compound	symmetry	theory	result
Pt2Te	C2/m	r²SCAN	atomic volume 19 Å^3/atom
L12 PtPd3	-	r²SCAN	optical reflectivity R at 450 nm 69 %; optical reflectivity R at 550 nm 72 %; optical reflectivity R at 633 nm 76 %; optical reflectivity R at 650 nm 76 %